Computed values

| formula | space group | theory | result |
|---|---|---|---|
| AmCu3S3 | P-31m, No. 162 | r2SCAN | S quadrupolar coupling magnitude 1.94 MHz; S NQR frequency ν_NQR (highest line) 0.974 MHz |
| Ga2Pt8Sb | C2/m, No. 12 | r2SCAN | Sb quadrupolar coupling magnitude 275 MHz; Sb NQR frequency ν_NQR (highest line) 74.7 MHz |